DFT results

LAK on r2SCAN geometries run on amorphous oxide of In and Zn in the atomic ratio 2:1, In atom (bonded to 5 O; 3.84 Å from the defect) at an O vacancy (charge +2; the missing O was bonded to 3 In; nearest metals In at 2.3 Å, In at 2.7 Å, In at 2.8 Å, Zn at 2.9 Å and Zn at 3.0 Å) (remark: such values missed their lab check, which had only other elements; a learned potential made the glass; includes a lasting rearrangement of the glass) finished: quadrupole coupling C_Q of ¹¹⁵In = 337 MHz
PBEsol on r2SCAN+rVV10 geometries run on BaTiO₃ perovskite, Ba site shared with 1 La and 1 K per 8 formula units, lowest-energy configuration found, zero stress, space group Cm, pseudocubic axes with a ≤ b ≤ c (remark: this method missed its lab check) finished: optical permittivity along a = 6.10, optical permittivity along b = 6.10, optical permittivity along c = 6.04